Calculated properties

We ran r²SCAN on Sc5Si4 (Pnma) and found that its net spin moment is 0.15 μB per atom. When Sr₂SnSb₄ (#115) is calculated with r2SCAN+rVV10, the Sb 5p-band center vs. EF (occupied states) is -2.30 eV. We ran r2SCAN+rVV10 on Th3P4-type Nd₃Se₄ and found that its volume-normalized absorption cross section of a small nanosphere in water (400–700 nm) is 4.7 μm²/μm³ and its volume-normalized absorption cross section of a small nanosphere in water (700–1350 nm) is 10 μm²/μm³. When C₁₆H₁₉NO₃ (#2) is calculated with HSE, the calculated energy band gap is 4.81 eV. We ran r²SCAN on M-type gadolinium tantalate (#15) and found that its largest sphere-integrated spin magnetisation is 6.87 μB. We ran r²SCAN on PdSnAs₂ (#12) and found that its reflectance dip wavelength is 580 nm and its reflectivity at the bottom of the spectral dip is 55 %. When MgInTe₂ (#166) is calculated with r2SCAN+rVV10, the luminous transmittance of a 10 nm thick film is 33 %, the width of the hyperbolic region is 0.00 eV and the interband ε2 averaged over 800–2500 nm is 0.72. We ran r²SCAN on La₆YMg₅ (#65) and found that its formation energy is -0.07 eV per atom. We ran r2SCAN+rVV10 on In3Ga2Bi2 (C2/m) and found that its formation energy is 0.06 eV per atom. When Sr₃P₂ (strontium phosphide) (#164) is calculated with r2SCAN+rVV10, the in-plane (ab) hole effective mass is 1.8 mₑ and the c-axis hole effective mass is 0.24 mₑ. We ran r2SCAN+rVV10 on Gd₂CI₂ (#164) and found that its formation energy is -1.13 eV per atom. When Cu4ZnS4 (I-42m) is calculated with r²SCAN, the formation energy is -0.34 eV per atom. We ran r²SCAN on Pd₁₂CuGa₃ (#123) and found that its electronic density of states at the Fermi level N(EF) is 0.82 per eV per atom. When CaCdSnO₄ (#74) is calculated with r²SCAN, the number of 4d electrons per cadmium atom in filled states is 9.9, the barycentre of the filled part of the Cd 4d band referenced to the valence band edge Ev is -6.36 eV, the number of 5s electrons per tin atom in filled states is 0.7, the barycentre of the filled part of the Sn 5s band referenced to the valence band edge Ev is -6.17 eV, the number of 5p electrons per tin atom in filled states is 0.9 and the barycentre of the filled part of the Sn 5p band referenced to the valence band edge Ev is -3.66 eV. When Ca₂Ir₂ZnAl₃ (#8) is calculated with r²SCAN, the ε2^inter(3 eV) is 9.4 and the ε2^inter(5 eV) is 4.3. We ran r²SCAN on Si (silicon) (#12) and found that its valence-band hole effective mass at an angle of 19° to c is 0.20 mₑ, its hole effective mass at 19 degrees from the direction perpendicular to the bc plane is 0.28 mₑ and its b-axis hole mass mh,b is 0.57 mₑ. Measurements on Si (phase not stated) find a hole mass of 0.16 m_e (smallest effective mass). We ran r²SCAN on Ir2AuZn4 (Cmmm) and found that its ε2^inter(0.5 eV) is 51, its ε2^inter(0.75 eV) is 46, its ε2^inter(1 eV) is 25, its ε2^inter(1.25 eV) is 19, its ε2^inter(1.5 eV) is 15 and its ε2^inter(2 eV) is 11. When CH₃NH₃C₄H₅O₆ (#1) is calculated with r2SCAN+rVV10 shifted to the HSE06 gap, the direct optical absorption onset E_onset at 1 μm⁻¹ is 6.30 eV, the calculated optical absorption onset relative to Eg is 0.19 eV, the direct optical absorption onset E_onset at 10 μm⁻¹ is 6.31 eV, the direct absorption coefficient at 589 nm is 0.00 per μm and the ideal solar cell efficiency for a 0.5 μm thick absorber with direct absorption only is 0.0 %. We ran r2SCAN + SOC on Cu₆FeSnS₈ (#216) and found that its spin magnetisation is 0.10 T. We ran HSE on ordered Sr₀.₅Ca₀.₅FeAsF (#99) and found that its calculated energy band gap is 1.18 eV. When CuAsBrCl₆ (#1) is calculated with r2SCAN+rVV10, the hole effective mass at 19° from [101] is 3.5 mₑ, the hole effective mass at 12° from [11̄1̄] is 7.8 mₑ and the effective hole mass at 12 degrees from the direction perpendicular to the a–c plane is 11 mₑ. When KSrAs (#62) is calculated with r2SCAN+rVV10, the electron density-of-states effective mass is 0.23 mₑ, the effective density of states in the conduction band at 300 K is 2.8e+18 cm^-3, the CB1–CB2 separation is 0.75 eV, the effective mass of holes is 3.7 mₑ, the mh* (DOS) is 4.7 mₑ and the NV (300 K) is 2.6e+20 cm^-3. When Lu₃Ir₂Ge₃ (#63) is calculated with r²SCAN, the mean Bader basin volume V_Bader of Lu is 14.7 Å³, the mean Bader basin volume V_Bader of Ir is 24.4 Å³ and the mean Bader basin volume V_Bader of Ge is 19.8 Å³. We ran r²SCAN on ordered SrCuAs₀.₅P₀.₅ (#187) and found that its reflectivity for light of wavelength 450 nm is 44 %, its reflectivity for light of wavelength 550 nm is 47 %, its reflectivity for light of wavelength 633 nm is 43 % and its reflectivity for light of wavelength 650 nm is 42 %.